Computed values

According to PBE, a 2D sheet of BiSbSeTe₂ has an ionization potential (IP) of 5.20 eV.